Calculated properties

crystal & symmetry & functional & result \\
\hline
Sc4Pt2Ag & R-3m & r²SCAN & dNN(Sc–Pt) 2.74 Å; dNN(Sc–Ag) 2.89 Å \\
SrPdAl3 & Cmcm & r²SCAN & dNN(Pd–Al) 2.52 Å; dNN(Sr–Al) 3.20 Å \\
Bi2O3 & Pbcn & r²SCAN & dNN(Bi–O) 2.09 Å \\
C5H7Cl3N2O & P2_1/c & r2SCAN+rVV10 & dNN(H–O) 0.98 Å; dNN(H–N) 1.02 Å; dNN(C–H) 1.08 Å; dNN(C–N) 1.32 Å; shortest C–C distance 1.37 Å; dNN(C–Cl) 1.71 Å \\
PuWN3 & R3c & r²SCAN & dNN(W–N) 1.90 Å; dNN(Pu–N) 2.46 Å \\
Zr4O & Pm-3m & r²SCAN & dNN(Zr–O) 2.27 Å; shortest Zr–Zr distance 3.22 Å \\
Zn4B2S6O25 & P-3 & r²SCAN & dNN(B–O) 1.35 Å; dNN(S–O) 1.45 Å; dNN(Zn–O) 2.01 Å \\
AuGeSb2 & I-42d & r2SCAN+rVV10 & dNN(Au–Sb) 2.65 Å; dNN(Ge–Sb) 2.67 Å \\